Calculated properties

W$_{2}$Mo$_{5}$ (I4/mmm, tetragonal), neutral molybdenum monovacancy (VMo) (next to 4 Mo and 4 W), 35-atom simulation cell, W-rich chemical potentials by r²SCAN+D3(BJ) → formation energy 3.62 eV
RbLiSnBr$_{6}$ (P312, trigonal) by PBEsol → cell volume per atom 34.8 Å³/atom
lead oxymolybdate (Pb$_{2}$MoO$_{5}$) (I4mm, tetragonal) by r²SCAN+rVV10 → absorption edge at α = 10 μm⁻¹ 2.701 eV, R(589 nm) 19.09 %, refractive index n (λ = 589 nm) 2.552, extinction coefficient k at 589 nm 0.000, refractive index n (λ = 193 nm) 2.176, extinction coefficient k at 193 nm 1.039; vs measured: Pb2MoO5 (C2/m): refractive index 2.18 (single crystal, at 633 nm)
Hf$_{2}$VC$_{3}$ (P$\bar{3}$m1, trigonal) by PBEsol → lowest ω$_{opt}$(Γ) (< 0 if imaginary) 123.4 1/cm
CsMoTeO$_{6}$ (P312, trigonal) by PET-OMat-S (machine-learned potential) → Voigt–Reuss–Hill shear modulus 15.28 GPa, isotropic Young's modulus in the Voigt–Reuss–Hill (VRH) scheme 41.32 GPa, elastic stiffness coefficient c$_{11}$ 118.4 GPa, elastic stiffness coefficient c$_{12}$ 90.59 GPa, elastic stiffness coefficient c$_{13}$ 14.42 GPa, elastic stiffness coefficient c$_{33}$ 42.43 GPa
Ta$_{5}$Nb$_{3}$C$_{2}$N$_{2}$ (P3m1, trigonal), substitutional vanadium on the niobium site (site 1 of 3), 1-in-12 replacement by r²SCAN-L (remark: doubtful: it includes the strain energy of another functional's geometry) → substitution energy 0.34 eV
In$_{6}$Se$_{5}$S (P3m1, trigonal), substitutional chlorine on the sulfur site (ClS), 1-in-4 replacement by vdW-DF-cx (remark: doubtful: the moment doesn't fit the electron count, so bands are partly filled on this k-mesh) → net spin magnetization integrated over the cell 0.501 μ_B, maximum site-projected spin moment 0.085 μ_B
Cs2SrPb2Se4 (C2/m), (010) surface, 8.6 Å film by PBEsol → calculated energy band gap 1.83 eV
RbRuCl$_{6}$ (R$\bar{3}$m, rhombohedral) by DD-r²SCANH → calculated largest spacing between adjacent energy levels near the Fermi level 1.948 eV, calculated HOMO-LUMO gap 1.948 eV, maximum site-projected spin moment 2.065 μ_B
YbHg (Pm-3m), neutral Yb-on-Hg antisite, 32-atom cell, Yb-rich by r²SCAN+D4 (remark: doubtful: it includes the strain energy of another functional's geometry) → formation energy 0.18 eV
manganese diboride (MnB$_{2}$) (P6/mmm, hexagonal), substitutional aluminum on the boron site (AlB), 1-in-16 replacement by PBEsol+DMFT → long-time d-shell moment in the paramagnet (maximum over sites) 1.593 μ_B, max. d-shell μ$_{inst}$ 2.369 μ_B
Ba$_{2}$YInSe$_{5}$ (P2$_{1}$, monoclinic), substitutional bismuth on the selenium site (BiSe) (next to 1 Y), 1-in-20 replacement by r2SCAN (remark: doubtful: the cells may differ in a second way, such as a distortion that only some of them made, so their differences needn't come from the stated change) → mean separation between the doped site and its nearest neighbour (NN) 2.946 Å
LiBa$_{2}$Sr$_{2}$B$_{3}$N$_{6}$ (Fmmm, orthorhombic) by PET-OMAD-S (machine-learned potential) → B$_{0}$ 70 GPa
Y2GeAs (Cmcm), (001) surface, 7.9 Å film by LDA → work function φ 3.60 eV
CoFe (P4mm) by PBEsol → lattice parameter a 2.787 Å, unit-cell edge length c 11.28 Å
CuIn$_{2}$AsTe$_{2}$ (F222, orthorhombic) by vdW-DF3-opt2 → cell volume per atom 30.0 Å³/atom